SrAg2GaSn (space group Imm2), (010) face, 6.7 Å film; vdW-DF3-opt2 (remark: doubtful: it includes the strain energy of another functional's geometry); E_surf: 0.84 J m-2
V6FeIr (space group Pm-3), neutral interstitial nitrogen, 32-atom cell, from the pure elements; HSE (remark: doubtful: it includes the strain energy of another functional's geometry); E_form: -0.22 eV
haydeeite (MgH6Cu3O6Cl2), neutral chlorine self-interstitial, 36-atom cell, from the pure elements; r²SCAN+D4 (remark: doubtful: it includes the strain energy of another functional's geometry); E_form: 0.55 eV
Hf2NbVN4 (space group Cm); r²SCAN; unit cell dimension a: 10.29 Å; b: 3.122 Å; unit-cell edge length c: 5.527 Å; crystallographic density Dx: 10.61 g cm⁻³; average nearest-neighbor distance: 2.125 Å; cell angle beta (conventional cell): 101.0 degrees
Sr2Pd5P2 (space group P4/mmm), neutral interstitial boron, 36-atom cell, from the pure elements; SG4 (remark: doubtful: it includes the strain energy of another functional's geometry); E_form: 0.25 eV
La2Pd2Cu (space group Immm), (100) face, 6.8 Å film; PBEsol+DMFT; max. long-lived d moment (PM state): 0.023 μ_B; largest equal-time local magnetic moment of any d shell: 0.736 μ_B; ratio of the quasiparticle effective mass to the band mass: 1.004
AgHgSI (space group Pmma), chlorine dopant on an iodine site (6-fold site), 1 in 8; r²SCAN; unit cell dimension a: 10.02 Å; b: 4.644 Å; unit-cell edge length c: 10.10 Å; mean dopant-site bond length (CN = 6): 3.190 Å; relative variation of the volume per atom: -1.588 %
ZnMoN2 (space group P6_3/mmc), (11-20) face, 5.8 Å film; r²SCAN; electron affinity: 3.80 eV